First-principles data

amorphous phase of InGaZnO4 (3 K/ps quench), O atom (neighbours Ga at 1.83 Å (which has 5 O), Zn at 2.03 Å (4 O), In at 2.14 Å (6 O), In at 2.25 Å (5 O); 3.19 Å from the defect) at an O vacancy (charge 0; the missing O was bonded to 2 In and 1 Ga; nearest metals Ga at 1.6 Å, In at 1.8 Å, In at 2.4 Å, Ga at 3.3 Å and Zn at 3.4 Å) by r2SCAN with a full core hole (remark: such values missed their lab check; a learned potential made the glass) => O K-edge onset energy relative to that of the same atom in the defect-free cell -0.35 eV, defect-induced shift of the same atom's O K-edge absorption centroid 0.16 eV